Simulation summary

HSE06 hybrid DFT run on ZnBeTe2 (space group I-42d), temperature: 300 finished: lattice part of the thermal conductivity parallel to c at 300 K (Boltzmann transport theory, HSE06 hybrid DFT) = 15.43 W/m-K